Pt3O4 (Pm-3n): calculated and measured properties

Lattice constant a. Experiment gives 5.585 Å (NaxPt3O4 type, X-ray powder diffraction). Calculations give 5.606 Å with r²SCAN.